| Formula | Symmetry | Method | Remark | Formation energy referenced to the I4/mmm phases of TiVNi2Si4 and TiVNi2Ge4 [meV/atom] |
|---|---|---|---|---|
| Ge2Ni2Si2TiV | Fmmm | WC | doubtful: it includes the strain energy of another functional's geometry | 17.67 |